Within DFT-r2SCAN, WCoNi2 (I-4m2) is found to have a field gradient Vzz (W) of 3.26 ×10²¹ V/m², a field gradient's asymmetry (W) of 0.00, a field gradient Vzz (Co) of -1.79 ×10²¹ V/m², a field gradient's asymmetry (Co) of 0.00, a quadrupole coupling size (Co) of 18.1 MHz and a highest NQR line (Co) of 3.89 MHz.
Within r2SCAN+U, AlVO3 (Pnma) is found to have a field gradient Vzz (Al) of -1.15 ×10²¹ V/m², a field gradient's asymmetry (Al) of 0.07, a quadrupole coupling size (Al) of 4.08 MHz, a highest NQR line (Al) of 1.22 MHz, a field gradient Vzz (V) of 4.73 ×10²¹ V/m² and a field gradient's asymmetry (V) of 0.87.
Within r2SCAN+rVV10, BiSc4Sb3 (I4/mmm) is found to have a field gradient Vzz (Bi) of 3.11 ×10²¹ V/m², a field gradient's asymmetry (Bi) of 0.00, a quadrupole coupling size (Bi) of 31.8 MHz and a highest NQR line (Bi) of 5.30 MHz.
Within DFT-r2SCAN, Pu2NiRbS4 (Cmcm) is found to have a field gradient Vzz (Rb) of -2.19 ×10²¹ V/m², a field gradient's asymmetry (Rb) of 0.68, a quadrupole coupling size (Rb) of 7.08 MHz, a highest NQR line (Rb) of 3.81 MHz, a field gradient Vzz (Ni) of -5.87 ×10²¹ V/m² and a field gradient's asymmetry (Ni) of 0.83.
Within r2SCAN+U+rVV10, CuAg2KCl6 (P1) is found to have a field gradient Vzz (K) of -0.96 ×10²¹ V/m², a field gradient's asymmetry (K) of 0.97, a quadrupole coupling size (K) of 1.40 MHz, a highest NQR line (K) of 0.804 MHz, a field gradient Vzz (Cu) of -13.2 ×10²¹ V/m² and a field gradient's asymmetry (Cu) of 0.35.
Rh2Ca3H12 (P-3m1) was studied in DFT-r2SCAN, where its field gradient Vzz (Rh) equals 0.61 ×10²¹ V/m² and its field gradient's asymmetry (Rh) equals 0.00.
CeI2Br (P21/m) was studied in r2SCAN+U, where its field gradient Vzz (Br) equals -10.9 ×10²¹ V/m², its field gradient's asymmetry (Br) equals 0.37, its quadrupole coupling size (Br) equals 81.4 MHz and its highest NQR line (Br) equals 41.6 MHz.
Within DFT-r2SCAN, Sn2Zn2Mg2La (R-3m) is found to have a field gradient Vzz (La) of -0.82 ×10²¹ V/m², a field gradient's asymmetry (La) of 0.00, a quadrupole coupling size (La) of 4.08 MHz, a highest NQR line (La) of 0.875 MHz, a field gradient Vzz (Mg) of -0.38 ×10²¹ V/m² and a field gradient's asymmetry (Mg) of 0.00.
Within DFT-r2SCAN, Rh2SrB2 (Fddd) is found to have a field gradient Vzz (Sr) of 5.43 ×10²¹ V/m², a field gradient's asymmetry (Sr) of 0.48, a quadrupole coupling size (Sr) of 40.0 MHz, a highest NQR line (Sr) of 6.55 MHz, a field gradient Vzz (Rh) of 9.55 ×10²¹ V/m² and a field gradient's asymmetry (Rh) of 0.24.
Fe4YSi (Cmmm) was studied in DFT-r2SCAN, where its field gradient Vzz (Y) equals -9.33 ×10²¹ V/m², its field gradient's asymmetry (Y) equals 0.77, its field gradient Vzz (Si) equals 2.40 ×10²¹ V/m² and its field gradient's asymmetry (Si) equals 0.32.
RhMnAs6 (C2/m) was studied in DFT-r2SCAN, where its field gradient Vzz (Mn) equals -0.61 ×10²¹ V/m², its field gradient's asymmetry (Mn) equals 0.77, its quadrupole coupling size (Mn) equals 4.89 MHz, its highest NQR line (Mn) equals 1.34 MHz, its field gradient Vzz (Rh) equals -1.65 ×10²¹ V/m² and its field gradient's asymmetry (Rh) equals 0.40.
Hg2AsP2Cl (C2/c) was studied in DFT-r2SCAN, where its field gradient Vzz (As) equals 13.4 ×10²¹ V/m², its field gradient's asymmetry (As) equals 0.91, its quadrupole coupling size (As) equals 101 MHz, its highest NQR line (As) equals 56.8 MHz, its field gradient Vzz (P) equals -6.63 ×10²¹ V/m² and its field gradient's asymmetry (P) equals 0.67.
RbGeBrF2 (P2_1/m) was studied in r2SCAN+rVV10, where its field gradient Vzz (Rb) equals 2.47 ×10²¹ V/m², its field gradient's asymmetry (Rb) equals 0.34, its quadrupole coupling size (Rb) equals 7.99 MHz, its highest NQR line (Rb) equals 4.07 MHz, its field gradient Vzz (Ge) equals -17.5 ×10²¹ V/m² and its field gradient's asymmetry (Ge) equals 0.34.
Ag2RuY5 (Pbam) was studied in DFT-r2SCAN, where its field gradient Vzz (Ru) equals 14.4 ×10²¹ V/m², its field gradient's asymmetry (Ru) equals 0.97, its quadrupole coupling size (Ru) equals 160 MHz, its highest NQR line (Ru) equals 42.5 MHz, its field gradient Vzz (Ag) equals -8.40 ×10²¹ V/m² and its field gradient's asymmetry (Ag) equals 0.82.
MgRh2P (Cmcm) was studied in DFT-r2SCAN, where its field gradient Vzz (Mg) equals -1.17 ×10²¹ V/m², its field gradient's asymmetry (Mg) equals 0.89, its quadrupole coupling size (Mg) equals 5.62 MHz, its highest NQR line (Mg) equals 1.51 MHz, its field gradient Vzz (Rh) equals -5.62 ×10²¹ V/m² and its field gradient's asymmetry (Rh) equals 0.44.
Within r2SCAN+rVV10, Na2TlBiBr6 (R3) is found to have a field gradient Vzz (Tl) of 4.22 ×10²¹ V/m², a field gradient's asymmetry (Tl) of 0.00, a field gradient Vzz (Bi) of -1.50 ×10²¹ V/m², a field gradient's asymmetry (Bi) of 0.00, a quadrupole coupling size (Bi) of 15.3 MHz and a highest NQR line (Bi) of 2.55 MHz.
AlPt6Ti (P4/mmm) was studied in DFT-r2SCAN, where its field gradient Vzz (Ti) equals 0.38 ×10²¹ V/m², its field gradient's asymmetry (Ti) equals 0.00, its quadrupole coupling size (Ti) equals 2.28 MHz, its highest NQR line (Ti) equals 0.488 MHz, its field gradient Vzz (Al) equals 0.07 ×10²¹ V/m² and its field gradient's asymmetry (Al) equals 0.00.
Au2MnNb (P4/mmm) was studied in DFT-r2SCAN, where its field gradient Vzz (Nb) equals 2.65 ×10²¹ V/m², its field gradient's asymmetry (Nb) equals 0.00, its quadrupole coupling size (Nb) equals 20.5 MHz, its highest NQR line (Nb) equals 3.42 MHz, its field gradient Vzz (Mn) equals 0.35 ×10²¹ V/m² and its field gradient's asymmetry (Mn) equals 0.00.
Within r2SCAN+rVV10, KNaNpSe3 (P21/m) is found to have a field gradient Vzz (K) of -1.51 ×10²¹ V/m², a field gradient's asymmetry (K) of 0.35, a quadrupole coupling size (K) of 2.20 MHz, a highest NQR line (K) of 1.12 MHz, a field gradient Vzz (Na) of 0.21 ×10²¹ V/m² and a field gradient's asymmetry (Na) of 0.53.
Within DFT-r2SCAN, Hg4BaCs (P6/mmm) is found to have a field gradient Vzz (Cs) of -4.13 ×10²¹ V/m², a field gradient's asymmetry (Cs) of 0.00, a quadrupole coupling size (Cs) of 0.342 MHz and a highest NQR line (Cs) of 0.073 MHz.
Within DFT-r2SCAN, Sn2InSc (P4/mmm) is found to have a field gradient Vzz (Sc) of 0.32 ×10²¹ V/m², a field gradient's asymmetry (Sc) of 0.00, a quadrupole coupling size (Sc) of 1.71 MHz, a highest NQR line (Sc) of 0.367 MHz, a field gradient Vzz (In) of -14.1 ×10²¹ V/m² and a field gradient's asymmetry (In) of 0.00.
Cu2Mg3 (P4/mbm) was studied in DFT-r2SCAN, where its field gradient Vzz (Cu) equals -2.08 ×10²¹ V/m², its field gradient's asymmetry (Cu) equals 0.22, its quadrupole coupling size (Cu) equals 11.1 MHz and its highest NQR line (Cu) equals 5.58 MHz.
GaZn2Rh (P6_3/mmc) was studied in DFT-r2SCAN, where its field gradient Vzz (Ga) equals 15.4 ×10²¹ V/m², its field gradient's asymmetry (Ga) equals 0.00, its quadrupole coupling size (Ga) equals 63.8 MHz and its highest NQR line (Ga) equals 31.9 MHz.
Within r2SCAN+U, Sr2FeB2O6 (C2/m) is found to have a field gradient Vzz (Sr) of 4.32 ×10²¹ V/m², a field gradient's asymmetry (Sr) of 0.28, a quadrupole coupling size (Sr) of 31.8 MHz, a highest NQR line (Sr) of 5.27 MHz, a field gradient Vzz (Fe) of 16.6 ×10²¹ V/m² and a field gradient's asymmetry (Fe) of 0.42.